{"formula": "wurtzite AlN with Zn on 33.3% of the cation sites and Ta on 16.7% of the cation sites", "case": "stress-free, one quasi-random Al24Zn16Ta8N48 cell, uniform polarization reversal through the layered hexagonal structure", "xc": "r2SCAN+rVV10", "remark": "not checked against measurements", "polarization switching barrier [meV per formula unit]": 125.8, "ΔE between final and initial polarization states, E_final − E_initial, with dopants kept on their original sites [meV per formula unit]": -14.9, "half the switched polarization along c [μC/cm²]": 118.3}
{"formula": "free-standing ZrO2 slab (parent phase: polar orthorhombic Pca21, orientation: (110), cation layers: 8)", "case": "polar axis c, with 3 × (O replaced by NH) on each face per 37 Å² cell", "xc": "r2SCAN+rVV10", "remark": "not checked against measurements; sensitive to the arrangement of H", "vertical distance from cation layer 7 to cation layer 8, counted from the face where the vacuum level is higher [angstrom]": 1.555}